{"formula": "amorphous indium gallium oxide with an atomic In:Ga ratio of 1:5", "case": "O atom (bonded to 1 In and 2 Ga; 3.25 Å from the defect) at an O vacancy (charge 0; the missing O was bonded to 3 Ga; nearest metals Ga at 1.5 Å, Ga at 1.8 Å, Ga at 2.4 Å, Ga at 2.9 Å and In at 3.6 Å)", "xc": "LAK on r2SCAN geometries", "remark": "such values missed their lab check; a learned potential made the glass", "¹⁷O NMR quadrupolar coupling parameter C_Q [MHz]": 5.04}
{"formula": "Al1 N1", "case": "substitutional C on the N site adjacent to substitutional S on the N site, in its lowest form at each charge", "xc": "DD-r2SCAN", "remark": "the pair may not be bound; not checked against measurements", "relaxation volume ΔV_rel of the +2 charge state, Fermi energy at the valence band edge [Å3]": 13.7, "relaxation volume in charge state +2 with the Fermi level at the conduction band minimum [Å3]": 27.7, "slope of defect formation energy vs. (001) biaxial tensile strain, charge state +2, Fermi level at VBM [meV/%]": -217, "minimum ∂E_form/∂ε over orientations, uniaxial tension along [100] with lateral relaxation, charge state +2, Fermi level at Ev [meV/%]": -100, "formation energy change per unit tensile strain under [100] uniaxial stress, highest value over orientations, q = +2, EF at the valence band maximum [meV/%]": -66}